Simulation summary

Within r2SCAN+U, at the excited state's structure, Cs2NaGdHF5 (Amm2, #38) (site: Gd1) is found to have a depth of Ce³⁺'s 5d level below the conduction band of 1.19 eV.
Within PBEsol, at the excited state's structure, BaSrLaAlO5 (Ima2, #46) is found to have a depth of Ce³⁺'s 5d level below the conduction band of 0.71 eV.
NaLiCa2Lu2Si2O8F4 (I41/acd) was studied in r2SCAN+U, at the excited state's structure, where its depth of Ce³⁺'s 5d level below the conduction band equals 1.62 eV.
Within r2SCAN+U, at the excited state's structure, BaGd3YSi3O13 (P63) is found to have a depth of Ce³⁺'s 5d level below the conduction band of 0.72 eV.